Simulation summary

compound	space group	system	theory	remark	result
a single In adatom on Pd(100)	-	-	r2SCAN+rVV10	this method missed its lab check on barriers; the slab's magnetism may be an artefact	minimum activation energy for surface diffusion by hopping 0.643 eV; E_a (exchange mechanism, adatom with surface atom) 0.917 eV
α-cristobalite SiO2(101) with 4.9 single silanols per nm²	-	reaction Sn-O-H* + HfCl4 → Sn-O-HfCl3* + HCl (next cycle's ligand exchange; following O-H* + SnCl4 → O-SnCl3* + HCl and then O-SnCl3* + H2O → O-SnCl2(OH)* + HCl and then O-SnCl2(OH)* + H2O → O-SnCl(OH)2* + HCl and then O-SnCl(OH)2* + H2O → O-Sn(OH)3* + HCl; the grafted Sn is bonded to one O and one OH of the surface), 1.63 nm² cell	transition-state theory on r2SCAN+rVV10	this method missed its lab check on barriers; a lower path may exist; the products lie above the transition state; the starting surface has a lower form	log10(k/s⁻¹) from the adsorbed state at 100 °C -0.6; log10(k/s⁻¹) from the adsorbed state at 200 °C 2.4; log10(k/s⁻¹) from the adsorbed state at 300 °C 4.3; log10(k/s⁻¹) from the adsorbed state at 400 °C 5.7
amorphous In-Ga oxide (In:Ga = 1:1)	-	O atom (neighbours Ga at 1.96 Å (which has 4 O), Ga at 2.00 Å (4 O), In at 2.15 Å (5 O), In at 2.23 Å (6 O); 2.98 Å from the defect) at an O vacancy (charge +2; the missing O was bonded to 1 In and 2 Ga; nearest metals In at 2.2 Å, Ga at 2.4 Å, Ga at 2.8 Å, In at 2.9 Å and In at 3.4 Å)	LAK ΔSCF on r2SCAN geometries	not checked against measurements; a learned potential made the glass; includes a lasting rearrangement of the glass; without the cell's charged background, about 0.2 eV higher per unit of positive charge	O 1s XPS binding energy shift vs. the mean over O atoms in the defect-free film 1.03 eV
Ta₂C	P-3m1	substitutional Zn impurity at the Ta site, rich limits set by the pure elements or spontaneous vacancies, ignoring other compounds	optB86b-vdW on r2SCAN geometries	not checked against measurements	Zn impurity formation energy in the Ta-rich limit, referenced to bulk Zn 3.01 eV; Zn impurity formation energy in the C-rich limit, referenced to bulk Zn 2.02 eV